First-principles data

At the PBE level, TaYO4 (Cmmm) (remark: doubtful) shows a hole eff. mass (directional harmonic avg.) of 2.428 m_e.